Within HSE06+rVV10 on r2SCAN+rVV10 geometries, Al adatom on free-standing 1L 1H-MoS2 with a MoS6 nanopore (one Mo and all six S bonded to it absent) (remark: the same calculation in r2SCAN+rVV10 missed its lab check; the empty opening is metastable) is found to have a maximum binding energy over all sites, relative to the free atom (positive = bound) of 6.98 eV and a lowest-energy-site energy with respect to an adatom on the pristine monolayer of -5.30 eV.
one V atom on a free-standing h-BN monolayer with a four-atom vacancy (one B atom plus its three nearest neighbors removed) was studied in RPBE on r2SCAN+rVV10 geometries (remark: the same calculation in r2SCAN+rVV10 missed its lab check), where its maximum binding energy over all sites, relative to the free atom (positive = bound) equals 2.12 eV and its lowest-energy-site energy with respect to an adatom on the pristine monolayer equals -1.84 eV.